| Compound | Space group | Case | Method | Remark | Result |
|---|---|---|---|---|---|
| [Sr(C2HO4)(H2O)6]+ in aqueous media | - | dodecahedral, singlet, ligand bound by 2 carboxyl O, protonated at carboxyl O; ligand, in any protonation state: oxalate | B3LYP-D4/C-PCM with no outer waters | - | minimum Sr–O_carboxyl bond distance 2.570 Å; maximum Sr–O(carboxyl) bond distance 2.686 Å; r_min(Sr–O_water) 2.602 Å; longest Sr–water bond distance 2.631 Å |
| AlAs | F-43m | in shear on (001) along [100], other stresses relaxed | DFT-r2SCAN | - | normal strain εn across the shear plane at γ = 21% 3.8 %; normal strain εn across the shear plane at γ = 24.5% 4.7 %; normal strain εn across the shear plane at γ = 28% 5.3 %; normal strain εn across the shear plane at γ = 31.5% 5.9 %; normal strain εn across the shear plane at γ = 35% 6.2 %; normal strain εn across the shear plane at γ = 38.5% 11.1 % |
| Mn at the Σ13(510)[001] symmetric tilt GB in bcc Mo | - | substituting for Mo, 3.95 solute atoms per nm² | DFT-r2SCAN | - | minimum Mn-Mo distance 2.49 Å; nearest-neighbour Mn–Mn spacing (minimum) 3.15 Å; Q_Bader of solute Mn -0.07 e; expansion normal to the boundary relative to the clean boundary -0.17 Å |
| HfZrO4 (HZO) | Pc, no. 7 | (Ti_Hf–F_O) defect complex, polar orthorhombic phase, Hf and Zr in alternate (001) planes, charge +2, spin 1/2, on the O site with 1 Hf and 2 Zr at a mean 2.11 Å, about C1 symmetry, nucleus: O with 2 Hf at 2.02 to 2.20 Å and 1 Zr at 2.15 Å, 4.99 Å from the atom with the most spin | r2SCAN on HSE06 geometries | in a test radical the isotropic part was over 25% off the all-electron value | isotropic ¹⁷O hyperfine constant A_iso -4.36 MHz; ¹⁷O dipolar hyperfine coupling T (A∥ = a_iso + 2T) -3.83 MHz |
| unsupported 6-cation-layer Hf0.5Zr0.5O2 (101) slab cleaved from the tetragonal P42/nmc phase | - | indexed on a 3.6 × 3.6 × 5.2 Å cell, Hf and Zr in alternate planes, bare, doped with 2 In for Hf and 1 O vacancy per 45 Å² cell, dopants in the second cation layer | r2SCAN+rVV10 | not checked against measurements; the doped film is only metastable | average change in bond vectors upon doping, cation layer 1 counted from the surface near the dopants 0.51 Å; average change in bond vectors upon doping, cation layer 2 counted from the surface near the dopants 0.32 Å; average change in bond vectors upon doping, cation layer 3 counted from the surface near the dopants 0.10 Å; average change in bond vectors upon doping, cation layer 4 counted from the surface near the dopants 0.02 Å; average change in bond vectors upon doping, cation layer 5 counted from the surface near the dopants 0.01 Å; average change in bond vectors upon doping, cation layer 6 counted from the surface near the dopants 0.01 Å |
| bond scission of adsorbed Al(CH3)2F that gives Al(CH3)F* and CH3* on the Al-terminated (10-11) surface of Ni2Al3 | - | - | rev-vdW-DF2 | - | stretched Al-C bond length in the TS geometry (bond breaking) 2.62 Å; imaginary frequency of the transition state (magnitude, rigid slab) 102 cm-1; net adsorbate charge at the transition state from Bader analysis -1.13 e; ZPVE correction to the forward barrier height -0.01 eV |
| 4H-silicon carbide | P6_3mc, no. 186 | (O_i–S_C) defect complex, 4H polytype, charge +1, spin 1/2, on the quasi-cubic site of C, about C1 symmetry, nucleus: S with 4 Si at 2.17 to 2.30 Å, part of the defect, 5.59 Å from the atom with the most spin | PBEsol on HSE06 geometries | this charge is never the stable one; the isotropic part lacks core polarization | ³³S Fermi contact hyperfine coupling 0.65 MHz; anisotropic ³³S hyperfine parameter b (A∥ = a + 2b) 0.18 MHz |
| gaseous GaF3(OMe2) | - | name: (dimethyl ether)trifluorogallium | binary-encounter-Bethe (BEB) theory on G0W0 levels//ωB97X-D3(BJ) | not checked against measurements | kiz (Maxwellian, Te = 2 eV) 6.1e-17 m³/s; kiz (Maxwellian, Te = 3 eV) 8.8e-16 m³/s; kiz (Maxwellian, Te = 5 eV) 8.8e-15 m³/s; kiz (Maxwellian, Te = 10 eV) 6.4e-14 m³/s |
| orthorhombic lead zirconate | - | Li_Pb center, on the 4g site with 4 O neighbours at a mean 2.50 Å | r2SCAN with HSE06 band edges | the host's gap is unsure; the carriers probably lie mostly on the host's atoms; this method missed its lab check | trap level Et − Ev (+/-) 0.46 eV; trap depth Ec − Et (+/-) 3.39 eV |
| luzonite Ga3AlAs4 | P-43m, no. 215 | B_As center, an ordered alloy, with the pure elements as reservoirs | DFT-HSE06 | not checked against measurements | formation energy with the Fermi level at midgap 2.63 eV; defect charge state q (EF at midgap) -2 e; defect formation energy at the valence band maximum (q = -1) 3.82 eV; defect formation energy at the valence band maximum (q = -2) 4.30 eV |
| am-SiO2 with 4.1 F per nm² of surface | - | ligand transfer F* + SiHCl(CH3)2 → H* + SiFCl(CH3)2, which hands H to a top Si atom (originally bonded to 3 O and 1 F), 1.45 nm² cell | r2SCAN+rVV10 | one patch of a glass that a learned potential made; the surface is metastable, as it has a lower form | H-Si separation at the saddle point (bond formed in the reaction) 1.58 Å; Si-F separation at the saddle point (bond formed in the reaction) 1.92 Å; interatomic Si-H distance in the activated complex (bond cleaved by the reaction) 1.72 Å; interatomic F-Si distance in the activated complex (bond cleaved by the reaction) 1.85 Å; lower bound on the imaginary frequency of the transition state 105 cm-1 |
| SiH3SiHSiH3 adsorbed on Si-terminated IrSi(011) (axes b < a < c) precovered with 7.6 Si per nm² | - | 1.57 nm² cell | rev-vdW-DF2 | - | shortest Si-Si bond length at the adsorbate/surface interface 2.35 Å; max. Si-H bond length (adsorbate) 1.51 Å; largest Si-Si bond length inside the adsorbate 2.36 Å |
| IrF6(ads) → IrF5(ads) + F(ads) on Ir(211) at a CO precoverage of 7.3 nm⁻² | - | 1.09 nm² cell | RPBE//rev-vdW-DF2 | the layer has a lower arrangement that the search missed; the barrier may be too high, as the path starts above the reactants' lowest state; the layer rearranges into a higher form than its reference, and a lower one may exist; it binds differently on the clean surface | ETS(covered) − ETS(clean), both relative to the gas phase 1.88 eV |
| aqueous Ge(SiH3)(OH)2-SiH3 + OH⁻ reaction (Ge–Si cleavage, SiGe cluster model) | - | 1 further explicit water, etchant at 1 mol/L, associative path | r2SCAN-D4/SMD//B3LYP-D4 | this method missed its lab check; with so few waters the barrier may be far off; ωB97M-V's barriers for Ge and SiGe are far above those from measured etch rates | Gibbs energy of activation at 25 °C taken as the largest increase from the reactants or any preceding minimum 69.1 kJ/mol; log10 of the Eyring rate constant per bond (s⁻¹) at 25 °C and 1 M etchant 0.7 |
| beta-silicon nitride | - | (H_i–Mg_Si) defect complex, in its lowest form at each charge | DFT-HSE06 | the supercell may bias an open shell's anisotropy; not checked against measurements | algebraically smallest eigenvalue of Pij, the elastic dipole tensor, in the 0 charge state (positive if the crystal expands) 13.1 eV; median of the three elastic dipole tensor eigenvalues for the defect with charge 0 (positive when the crystal tends to expand) 15.4 eV; maximum eigenvalue of the elastic dipole tensor Pij for q = 0 (positive = expansive) 23.4 eV |
| splitting of surface-bound SiCl3N(CH3)2 into surface-bound N(CH3)2 and SiCl3 on the Si-terminated (210) face of HfSi (b shortest, a longest) | - | - | RPBE//rev-vdW-DF2 | only an estimate, as no saddle converged; further bonds break past the saddle | ETS relative to the gas-phase reactant 0.74 eV |
| CoAl (cobalt aluminide) | Pm-3m, no. 221 | anti-site disordering, long-range order parameter 0.51, where 1 is ordered and 0 random, begun with parallel moments | r2SCAN on PBEsol geometries | a cell changed shape, which a film might not allow; this functional tends to overestimate metals' moments | density of states at the Fermi level 0.44 states/(eV atom); per-atom energy increase over the pristine crystal 0.287 eV/atom |
| Cp2MoH2/Si3H8 thermal ALD of Mo5Si3 on Si-terminated Mo5Si3(110) | - | doses: 10 Pa for 2 s then 100 Pa for 10 s, with 5 s purges | a mean-field microkinetic model on r2SCAN+rVV10//rev-vdW-DF2 (worse than guessing on published processes) | this model missed its lab check; the model has no sink for the precursor's carbon, so any that stays limits growth; no growth of Mo5Si3, with solid SiC favoured; that may be false, as this functional puts deposition too far uphill | net per-cycle Mo growth at 200 °C 0.00 atoms/nm²; net per-cycle Si growth at 200 °C 0.00 atoms/nm²; net per-cycle Mo growth at 300 °C 0.00 atoms/nm²; net per-cycle Si growth at 300 °C 0.00 atoms/nm²; net per-cycle Mo growth at 400 °C 0.00 atoms/nm²; net per-cycle Si growth at 400 °C 0.00 atoms/nm² |
| amorphous ternary oxide containing gallium and zinc in a mole ratio of 1 to 1 | - | Zn atom (bonded to 3 O; to 4 O without the defect; 2.38 Å from the defect) at an O vacancy (charge +2; the missing O was bonded to 1 Ga and 2 Zn; nearest metals Ga at 2.3 Å, Zn at 2.4 Å, Zn at 2.9 Å, Ga at 2.9 Å and Ga at 3.1 Å) | HSE06 on r2SCAN geometries | such values missed their lab check; a learned potential made the glass | C_Q (e²qQ/h) of ⁶⁷Zn 55.9 MHz |
| amorphous multicomponent oxide with In, Ga and Zn cations in a mole ratio of 1:2:1 | - | Ga atom (bonded to 4 O; 3.33 Å from the defect) at interstitial H (charge -1; as a hydroxyl; nearest metals Zn at 2.3 Å, Ga at 2.6 Å, In at 2.7 Å, In at 2.7 Å and In at 2.8 Å) | DFT-r2SCAN | not checked against measurements; a learned potential made the glass; metals trap two of the electrons, and in HSE06 such forms are almost never as stable as charge +1; includes a lasting rearrangement of the glass; without the cell's charged background, about 0.2 eV higher per unit of positive charge; with the core hole its sign may differ | Ga 1s binding energy shift in the initial-state approximation, relative to the Ga mean in the pristine film 0.38 eV; change in the atom's initial-state Ga 1s binding energy on introducing the defect -0.07 eV |
| the reaction Si2H6* → 2 SiH3* on Si-terminated PtSi(011) (axes b < a < c) precovered with 3.8 CH3 per nm² | - | 1.58 nm² cell | rev-vdW-DF2 | - | Si–Si distance at the transition state (breaking bond) 2.56 Å; imaginary frequency of the transition state (magnitude, rigid slab) 152 cm-1; net adsorbate charge at the transition state from Bader analysis -0.03 e; ZPVE correction to the forward barrier height -0.06 eV |
| amorphous In-Ga oxide (In:Ga = 1:5) | - | In atom (bonded to 5 O; 3.13 Å from the defect) at interstitial H (charge +1; as a hydroxyl; nearest metals Ga at 2.3 Å, Ga at 2.5 Å, Ga at 2.7 Å, In at 2.9 Å and In at 3.1 Å) | DFT-r2SCAN | such values missed their lab check, which had only other elements; a learned potential made the glass | indium-115 quadrupolar coupling C_Q 286 MHz; EFG asymmetry parameter η 0.48 |
| aqueous reaction of the singlet octahedral complex [GaF3(OH)(H2O)2]⁻ to give the singlet trigonal-bipyramidal complex [GaF3(OH)(H2O)]⁻ | - | balanced by liquid water | ωB97M-V/SMD//B3LYP-D4 with 12 explicit outer waters and a learned potential's vibrations | not checked against measurements; unsure by about 10 kJ/mol | standard Gibbs free energy change at 25 °C 2.0 kJ/mol |
| a Ga vacancy near the interface of SiO2 on GaN(1-100) | - | 6.3 Å into the GaN from interface 1, at a site bonded to 4 N | DFT-HSE06 | one site in one model; this method missed its lab check | a_iso (14N, atom with the most spin, q = -1) 19.1 MHz |